{"compound": "AuSn", "space_group": "No. 62", "method": "DFT (r2SCAN)", "Au 5d PDOS at EF (states/eV/Au atom)": 0.10, "Sn 5s PDOS at EF (states/eV/Sn atom)": 0.094, "Sn 5p PDOS at EF (states/eV/Sn atom)": 0.54}
{"compound": "La5Al2", "space_group": "No. 72", "method": "DFT (r2SCAN)", "La 5d PDOS at EF (states/eV/La atom)": 1.09, "La 4f PDOS at EF (states/eV/La atom)": 0.11, "Al 3p PDOS at EF (states/eV/Al atom)": 0.39}